DFT results

At the transition-state theory on rev-vdW-DF2//r2SCAN+rVV10 level, the reaction Ge2H6(g) → Ge2H5* + H* (dissociative adsorption) at the two atoms of one dimer (bare Si and bare Si) on otherwise H-passivated Si(001)-2×1 surface (surface supercell of 2.36 nm²) (remark: r2SCAN+rVV10 missed its lab check on barriers) shows a log10(rate/s⁻¹) per free site from the gas at 1 Torr, 400 °C of 2.6, a log10(rate/s⁻¹) per free site from the gas at 1 Torr, 600 °C of 2.4, a log10(rate/s⁻¹) per free site from the gas at 1 Torr, 800 °C of 2.3, a log10(rate/s⁻¹) per free site from the gas at 1 Torr, 1000 °C of 2.2, a log10 k (s⁻¹) for barrier crossing from the adsorbed state, 400 °C of 10.6 and a log10 k (s⁻¹) for barrier crossing from the adsorbed state, 600 °C of 11.0.

At the transition-state theory on RPBE//r2SCAN+rVV10 level, the etch step (*O)SiF3 + HF(g) → *OH + SiF4(g) (HF breaking the last Si-O back bond; once the site has reacted with 1 HF) on amorphous SiO2 with 4.1 F per nm² (at the Si that starts bonded to F at 1.56, F at 1.57, F at 1.57 and O at 1.61 Å, whose 1.61 Å bond breaks, 1.45 nm² cell) (remark: r2SCAN+rVV10 missed its lab check on barriers; one patch of a glass that a learned potential made; one site of one small amorphous model; the surface is metastable, as it has a lower form) shows a log10(r/s⁻¹) for barrier crossing per vacant site from the gas at 1 Torr and 25 °C of -16.5, a log10(r/s⁻¹) for barrier crossing per vacant site from the gas at 1 Torr and 250 °C of -8.4 and a log10(r/s⁻¹) for barrier crossing per vacant site from the gas at 1 Torr and 600 °C of -4.0.